First-principles data

| compound | space group | system | functional | remark | formation energy [eV per atom] | measured |
|---|---|---|---|---|---|---|
| KI | Fm-3m | - | SCAN | doubtful: it includes the strain energy of another functional's geometry | -1.81 | formation enthalpy -327.9 kJ/mol, or -1.699 eV/atom (298 K) |
| monoclinic ordered PdSi$_{0.75}$Ge$_{0.25}$ | #6 | - | PET-MAD-S 1.6 (machine-learned potential) | - | -0.48 | - |
| monoclinic In$_3$Ga$_3$P$_3$SbAs$_2$ | #8 | - | r2SCAN+D3(BJ) | doubtful: it includes the strain energy of another functional's geometry | -0.30 | - |
| monoclinic Pb$_2$SnGeCl$_8$ | #10 | - | DFT (PBE) | - | -1.01 | - |
| monoclinic NbWS$_4$ | #8 | - | optB88-vdW | - | -1.15 | - |
| orthorhombic Zn$_5$S$_3$SeTe | #44 | - | DFT (LDA) | doubtful: it includes the strain energy of another functional's geometry | -0.75 | - |
| rhombohedral aluminium oxide | #148 | - | DFT (PBEsol) | - | -3.08 | Al2O3 (phase not stated): formation enthalpy -1676 kJ/mol (298.15 K) |
| triclinic Y$_2$Sc$_6$AlInN$_{10}$ | #1 | - | PET-OMAD-S (machine-learned potential) | - | -1.68 | - |
| Al$_3$BN$_4$ | - | sheet | rSCAN | doubtful: it includes the strain energy of another functional's geometry | -0.93 | - |
| trigonal ordered Sn$_{0.5}$Ge$_{0.5}$ | #164 | - | DFT (PBE) | doubtful: it includes the strain energy of another functional's geometry | 0.13 | - |
| tetragonal Ga$_2$AlP$_2$Sb | #119 | - | DFT (PBE) | - | -0.34 | - |
| Al3GaSb4 | P3m1 | - | DFT (PBE) | - | -0.16 | - |
| hexagonal AlGa$_2$B$_3$N$_3$P$_3$ | #189 | - | PBE+D3(BJ) | - | -0.20 | - |
| rock-salt lithium chloride | - | - | revTPSS | doubtful: it includes the strain energy of another functional's geometry | -1.90 | formation enthalpy -97.7 kcal/mol, or -2.12 eV/atom (single crystal, 298 K) |
| Cs2SnCl3I3 | Fmm2 | - | DFT (LDA) | doubtful: it includes the strain energy of another functional's geometry | -1.43 | - |
| cubic Fe$_3$Ag | #221 | - | DFT (LDA) | doubtful: it includes the strain energy of another functional's geometry | 0.40 | - |
| monoclinic LiCaHSiO$_4$ | #4 | - | DFT (PBEsol) | - | -2.58 | - |
| titania(B) | #12 | - | DFT (r2SCAN) | - | -3.37 | TiO2 (phase not stated): formation enthalpy -944.7 kJ/mol (298 K) |
| rhombohedral Zn$_2$PBr | #160 | sheet, layer number N = 1 | revPBE+D3(BJ) | doubtful: it includes the strain energy of another functional's geometry | -0.31 | - |
| orthorhombic TiWSn$_4$ | #43 | - | PBEsol+SOC | doubtful: it includes the strain energy of another functional's geometry | -0.11 | - |
| rhombohedral Na$_2$PNbS$_6$ | #146 | - | DFT (PBE) | - | -0.63 | - |
| orthorhombic TaNb$_2$ | #69 | - | PET-OMat-S (machine-learned potential) | - | 0.00 | - |
| Ga3AlAsN3 | Pm | - | PET-OMAD-S (machine-learned potential) | - | -0.46 | - |
| rock-salt AgCl | Fm-3m | - | DFT (r2SCAN) | - | -0.62 | formation enthalpy -127 kJ/mol (298 K) |